{"compound": "C24H14N2O2Se2", "space_group": "P21/c, #14", "method": "HSEsol", "calculated band gap [eV]": 1.6}
{"compound": "Be3Zn4S5Se2", "space_group": "R3m, #160", "system": "under +6.75% shear between [1-100] and [0001]", "method": "TM", "calculated band gap [eV]": 2.7}